When YCuOS (R-3m) is calculated with a learned potential, on slabs that it relaxed and DFT didn't, the ⟨γ⟩_Wulff (MLIP-relaxed slabs, not DFT-relaxed) is 0.71 J m-2, the Wulff area fraction of the main facet family from slabs relaxed with a machine-learning potential but not with DFT is 72 %, the Wulff shape flatness (MLIP-relaxed slabs, no DFT relaxation) is 1.23, the elongation of the Wulff construction from slabs optimized with a machine learning interatomic potential but not with DFT is 1 and the sphericity of the equilibrium crystal shape from slabs relaxed with a machine-learning potential rather than DFT is 0.84.
When alpha-lithium oxide is calculated with a learned potential, on slabs that it relaxed and DFT didn't, the ⟨γ⟩_Wulff (MLIP-relaxed slabs, not DFT-relaxed) is 0.68 J m-2, the Wulff area fraction of the main facet family from slabs relaxed with a machine-learning potential but not with DFT is 100 %, the Wulff shape flatness (MLIP-relaxed slabs, no DFT relaxation) is 1, the elongation of the Wulff construction from slabs optimized with a machine learning interatomic potential but not with DFT is 1 and the sphericity of the equilibrium crystal shape from slabs relaxed with a machine-learning potential rather than DFT is 0.85.
When Ba2ErCu3 (P3m1) (face: (0 0 1)) is calculated with a learned potential, on slabs that it relaxed and DFT didn't, the ⟨γ⟩_Wulff (MLIP-relaxed slabs, not DFT-relaxed) is 0.52 J m-2, the Wulff area fraction of the main facet family from slabs relaxed with a machine-learning potential but not with DFT is 48 %, the Wulff shape flatness (MLIP-relaxed slabs, no DFT relaxation) is 2.18, the elongation of the Wulff construction from slabs optimized with a machine learning interatomic potential but not with DFT is 1, the sphericity of the equilibrium crystal shape from slabs relaxed with a machine-learning potential rather than DFT is 0.84 and the Wulff area fraction of {001} from slabs relaxed with a machine-learned potential and not with DFT is 48 %.
When Sr2MnIrSi2 (P-4m2) is calculated with a learned potential, on slabs that it relaxed and DFT didn't, the ⟨γ⟩_Wulff (MLIP-relaxed slabs, not DFT-relaxed) is 0.73 J m-2, the Wulff area fraction of the main facet family from slabs relaxed with a machine-learning potential but not with DFT is 51 %, the Wulff shape flatness (MLIP-relaxed slabs, no DFT relaxation) is 2.8, the elongation of the Wulff construction from slabs optimized with a machine learning interatomic potential but not with DFT is 1 and the sphericity of the equilibrium crystal shape from slabs relaxed with a machine-learning potential rather than DFT is 0.80.